[DFT (r2SCAN)] Cs4Sn3PbBr12 (I4/m, #87): electron effective mass m* = 0.18 mₑ
[r2SCAN+D3(BJ)] Sn4GeSSe9 (Cm, #8): electron effective mass m* = 0.43 mₑ
[mTASK] MgBeCdSe3 (Cc, #9): electron effective mass m* = 0.27 mₑ
[HSE12s] Li2TeI6 (R-3, #148) (remark: doubtful): electron effective mass m* = 2.42 mₑ
[DFT (r2SCAN)] Pb5Se4Te (I4/mmm): electron effective mass m* = 0.16 mₑ
[EV93] MgTeMoO6 (P21212, #18), ultrathin sheet, 1 layer: electron effective mass m* = 1.21 mₑ
[DFT (r2SCAN)] FeBi2F8 (C2/m): electron effective mass m* = 1.33 mₑ
[DFT (LDA)] Cs2CdSnTe4 (I-42m): electron effective mass m* = 0.39 mₑ
[OFR2] Sc4TeSe5 (C2): electron effective mass m* = 1.27 mₑ
[DFT (r2SCAN)] Ca3PBr2Cl (P4/mmm): electron effective mass m* = 0.43 mₑ
[WC] GaAlBAs2P (C2) (remark: doubtful): electron effective mass m* = 0.39 mₑ
[DFT (r2SCAN)] CsHBr2 (I4/mcm, #140): electron effective mass m* = 0.38 mₑ
[HSEsol] Ga2AlB2As5 (R3m): electron effective mass m* = 0.23 mₑ
[DFT (r2SCAN)] Ba4Mg4As3PO2 (Amm2, #38): electron effective mass m* = 0.23 mₑ
[DFT (r2SCAN)] NaAgGaBO4 (I-4): electron effective mass m* = 0.37 mₑ
[DFT-PBEsol] Ca5MgTe4S2 (C2/m, #12) (remark: doubtful): electron effective mass m* = 0.39 mₑ
[r2SCAN+rVV10] NaBa2Sr2Ta3O12 (Fmmm, #69): electron effective mass m* = 0.78 mₑ
[optPBE-vdW] ordered In0.8Ga0.2P (I-4, #82): electron effective mass m* = 0.06 mₑ
[EV93] ScSbS3 (P21/m), sheet, 1 layer: electron effective mass m* = 0.66 mₑ
[DFT (LDA)] MgLi2SiSe4 (I-42m): electron effective mass m* = 0.23 mₑ
[hybrid DFT (HSE06)] SrAlGaS4 (I222, #23) (remark: doubtful): electron effective mass m* = 0.45 mₑ
[HLE16] AlPSiS (P3m1, #156), ultrathin sheet, 2 layers: electron effective mass m* = 0.40 mₑ
[DFT-PBEsol] MgGaAlSe2Te2 (C2) (remark: doubtful): electron effective mass m* = 0.27 mₑ
[DFT (r2SCAN)] cubic perovskite cesium cadmium tribromide (Pm-3m, #221): electron effective mass m* = 0.19 mₑ